1. I4/mmm TiAl3(112) on I-4 ZnGa2S4(100): r²SCAN+rVV10 (remark: this method failed a lab check: work of separation) work of separation (WoS) 1.26 J m⁻²
2. junction between In₀.₂₅Al₀.₁₂₅Ga₀.₆₂₅As and AlGaAs (87.5% Al), (001) orientation, at the in-plane lattice constant of GaAs: HSE06 + SOC band offset CBM(Al₀.₈₇₅Ga₀.₁₂₅As) − CBM(In₀.₂₅Al₀.₁₂₅Ga₀.₆₂₅As) 0.279 eV, band offset VBM(In₀.₂₅Al₀.₁₂₅Ga₀.₆₂₅As) − VBM(Al₀.₈₇₅Ga₀.₁₂₅As) 0.530 eV, computed energy gap of In₀.₂₅Al₀.₁₂₅Ga₀.₆₂₅As 1.16 eV, computed energy gap of Al₀.₈₇₅Ga₀.₁₂₅As 1.96 eV
3. AlInP₂ (100) (P4̄m2) [zincblende (110)]/BaMg₂As₂ (0001) (P3̄m1) stack: r²SCAN+rVV10 work of separation (WoS) 0.926 J m⁻², closest atomic contact across the interface 2.46 Å, interface dipole Δ 1.23 eV
4. hexagonal GeSb4Te7 (P-3m1): r²SCAN+D4 mean atomic volume 31.9 Å³ per atom
5. ZnAl₂S₄ (110) (Fd3̄m)/BaSnO₃ (110) (Pm3̄m) stack: r²SCAN+rVV10 work of separation (WoS) 1.24 J m⁻², closest atomic contact across the interface 1.72 Å, interface dipole Δ 0.899 eV
6. TiAl (001) (P4/mmm) contact to PbSe (100) (Fm3̄m): r²SCAN+rVV10 with HSE06 band edges (remark: this method failed a lab check: a barrier's change between two metals on one substrate) p-type SBH 0.139 eV
7. AlZn₂CuSe₄ (110) surface (I4̄2m): r²SCAN+rVV10 E_surf 0.60 J m⁻²
8. SrCeN₂ (101̄4) (R3̄m)/Ba₃SiO₅ (001) (I4/mcm) interface: r²SCAN+rVV10 with HSE06 band edges band offset VBM(SrCeN₂) − VBM(Ba₃SiO₅) 1.23 eV, band offset CBM(SrCeN₂) − CBM(Ba₃SiO₅) -1.74 eV